At the HSE06 ΔSCF on r2SCAN+rVV10 geometries level, an O atom (in C6H18N3O3Ti; bonded to 2 O) of the adsorbed product of the step O-Ti(NMe2)3* + O3 → O-Ti(NMe2)2(NMeCH2-OOOH)* (earlier: Ti(NMe2)4 binds at O-H and loses NMe2 as HNMe2) on hydroxylated anatase TiO2(001), with 4.7 terminal OH per nm² (coverage 0.78 per nm²) (remark: its lab check passed, but had no case like this; the real surface's full reconstruction is left out; the product may have lower forms; less sure, as electrons probably drifted into a level that the hole pulls down) shows a BE(O 1s) relative to E$_{vac}$ of the surface prior to adsorption (single-line experimental calibration) of 540.46 eV and a ΔE$_B$(O 1s) relative to the substrate line of 4.71 eV.
At the LAK on r2SCAN geometries level, an O atom (bonded to 2 Ga and 1 Zn; 3.99 Å from the defect) at interstitial H (charge +1; as a hydroxyl; nearest metals Ga at 2.3 Å, Ga at 2.4 Å, Ga at 2.6 Å, Zn at 2.6 Å and Ga at 3.1 Å) in a-Ga-Zn-O (cation ratio Ga:Zn = 5:1) (remark: such values missed their lab check; a learned potential made the glass) shows an electric quadrupole coupling constant C_Q of the O-17 nucleus of 5.31 MHz.
According to DD-PBE0 on HSE06 geometries, interstitial Rh in 4H-SiC (P63mc) (4H polytype, charge +1, spin 1, about C3v symmetry, nucleus: Rh with 6 Si at 2.17 to 2.58 Å and 6 C at 2.18 to 2.33 Å, part of the defect and with the most spin) (remark: the ground state is unsure) has an atomic spin population (Voronoi partitioning) of 1.051 electrons.
According to r2SCAN+rVV10, ruthenium (10$\bar{1}$0) surface, bare before adsorption, with 2.2 × 10¹⁴ N atoms/cm² adsorbed (0.92 nm² cell) (remark: from a provisional projection; r2SCAN+rVV10's magnetism here may be an artefact) has a N-Ru ICOHP (avg.), added N attached to 3 Ru of -4.96 eV and a mean nitrogen–ruthenium bond order (ICOBI) for added nitrogen bound to 3 Ru of 0.76.
At the r2SCAN on r2SCAN+rVV10 geometries level, a surface O atom (bonded to Si, and to Ta of the adsorbate; 0.1 Å above the adsorbate-free surface's top heavy atom) beside the adsorbed product of the step O-Ta(NMe2)4* + O3 → O-Ta(NMe2)3(NMeCH2-OOOH)* (earlier: Ta(NMe2)5 binds at O-H and loses NMe2 as HNMe2) on (101) surface of α-cristobalite SiO$_2$ with a single-silanol density of 4.9 nm⁻² (coverage 0.61 per nm²) (remark: the product may have lower forms) shows a Bader charge on O in the ground state of -1.46 e and an atoms-in-molecules (AIM) charge on O with the core vacancy present and its charge counted of -0.85 e.
At the detailed balance with unit sticking on optB88-vdW//rev-vdW-DF2 level, Al(N(CH3)2)2(acac) adsorbed on Al/Cu-terminated θ-CuAl2(101) (acac: acetylacetonate) (remark: the same calculation in rev-vdW-DF2 missed its lab check on binding energies) shows a log10 of the rate constant for desorption in s⁻¹ at 200 °C of -2.9, a log10 of the rate constant for desorption in s⁻¹ at 300 °C of 1.1 and a log10 of the rate constant for desorption in s⁻¹ at 400 °C of 3.9.
According to DD-PBE0 on HSE06 geometries, the (S$_{N}$–Zr$_{Al}$) defect complex in AlN (charge 0, spin 1, about C3v symmetry, nucleus: Al with 4 N at 1.89 to 1.92 Å, 4.38 Å from the atom with the most spin) has an aluminum-27 nuclear quadrupole coupling eQV_zz/h of 3.38 MHz and an atomic spin population (Voronoi partitioning) of 0.010 electrons.
At the r2SCAN+rVV10 level, an isolated Ni adatom on Re(0001) shows a distance to the closest Re atom at the energetically most favorable site of 2.40 angstrom, a h$_{ad}$ at the global-minimum site (zero at the clean surface's outermost atom) of 1.80 angstrom, a Bader charge at the lowest-energy site of -0.15 e, a magnitude of the adatom's Hirshfeld magnetic moment (spin only) at the lowest-energy site of 0.00 Bohr magnetons and an energy of the hcp hollow relative to the fcc hollow of -0.285 eV.
According to ωB97M-V/C-PCM//B3LYP-D4, B-O bond cleavage in the borosilicate glass cluster model BF$_2$-OSi(OH)$_3$ by HF together with HCl in aqueous solution (3 further explicit waters, etchant at 1 mol/L, its parts already together, associative path) (remark: this method missed its lab check; rough, as its top isn't a saddle) has a Gibbs free energy of activation ΔG‡ at 25 °C for the greatest climb from the reactants or any previously reached minimum of 54.5 kJ mol⁻¹ and a log10 of the Eyring rate constant per bond (s⁻¹) at 25 °C and 1 M preassociated etchant of 3.2.
At the r2SCAN+rVV10 level, the etch step CF3I(g) → CF3 (on 1 O) + I (on 3 In) (CF3I breaking its C-I bond) on clean bixbyite In$_2$O$_3$(111) surface (1.78 nm² cell) (remark: not checked against measurements) shows an initial-state adsorption energy E$_{ad}$ (negative for binding) of -0.86 eV and an energy of the product state with respect to the non-interacting reactants of -3.71 eV.
According to r2SCAN+rVV10 with HSE06 band edges, Ba$_{Ga}$ in GaSb (in the growth that favours it most, with chemical potentials relative to the elements of -2.47 eV for Ba and -0.3 eV for Ga) (remark: an unsure finite-size correction; not converged with the cell's size; not checked against measurements) has an energy of formation for net charge +1 with the electron chemical potential at the VBM of 2.84 eV, an energy of formation for net charge 0 with the electron chemical potential at the VBM of 3.02 eV, an energy of formation for net charge -1 with the electron chemical potential at the VBM of 3.40 eV and a defect formation energy with E$_F$ halfway between the VBM and CBM of 2.96 eV.
At the RPBE on rescaled r2SCAN geometries level, an isolated 1.11 nm thick (001) slab of Al$_3$Hf (I4/mmm, #139) (D022 structure, 5 atomic layers, both faces Al-terminated, 300 K, current along [010]) (remark: not checked against measurements) shows a width-normalised ballistic conductance for a chemical potential shift of -0.2 eV of 6.52 G₀/nm, a width-normalised ballistic conductance for a chemical potential shift of -0.1 eV of 6.49 G₀/nm, a width-normalised ballistic conductance for a chemical potential shift of +0.1 eV of 6.78 G₀/nm and a width-normalised ballistic conductance for a chemical potential shift of +0.2 eV of 6.50 G₀/nm.
According to ωB97M-V//ωB97X-D3(BJ), the gas-phase abstraction Rh(EtCp)(CO)2 + CH3 → Rh(cyclo[C(CHCH3)CHCHCHCH])(CO)2 + CH4 (remark: this method missed its lab check on transition metals' reaction enthalpies) has an enthalpy change from reactants to products at 298 K of -69.3 kJ mol⁻¹, a Gibbs free energy of the products relative to the reactants at 100 °C and 1 bar of -69.5 kJ mol⁻¹, a Gibbs free energy of the products relative to the reactants at 200 °C and 1 bar of -69.2 kJ mol⁻¹, a Gibbs free energy of the products relative to the reactants at 300 °C and 1 bar of -68.8 kJ mol⁻¹ and a Gibbs free energy of the products relative to the reactants at 400 °C and 1 bar of -68.4 kJ mol⁻¹.
According to transition-state theory on r2SCAN+rVV10, the reaction Na-O + H2 → Na-H + H-O of one molecule with one Na-O bond in Na$_2$Si$_2$O$_5$ (amorphous) (at one 2.24 Å bond picked as typical, with the attacked Na bonded to 5 O, and the leaving O to 1 Si and 3 Na at angles of 86°, 116° and 120° to the bond) (remark: not checked against measurements; a learned potential made the glass; other bonds change too; may be several orders of magnitude too high; the search is unsure in glasses with a metal; rough, as the saddle's unstable mode wasn't resolved; the attacked bond doesn't fully break; includes a lasting rearrangement of the glass; no tunnelling or back reaction) has a lg r at 25 °C (reaction frequency r per bond in s⁻¹, gas uptake equilibrated at 1 bar) of -20.4.
At the rev-vdW-DF2 level, the Zr(CH$_3$)I$_3$* → ZrI$_3$* + CH$_3$* step on Al-terminated D0₂₃ ZrAl$_3$(110) (remark: this method missed its lab check) shows an intrinsic activation energy of the surface step, from the adsorbed reactant of 0.61 eV.
At the r2SCAN on r2SCAN+rVV10 geometries level, the reaction Ge-Se + HBr → Ge-Br + H-Se of one molecule with one Ge-Se bond in GeSe$_2$ (amorphous) (lowest found in a search over such bonds) (remark: the same calculation in r2SCAN+rVV10 missed its lab check on reaction energies; a learned potential made the glass) shows a reaction energy relative to the gas-phase molecule and the pristine glass (negative = exothermic) of 0.08 eV.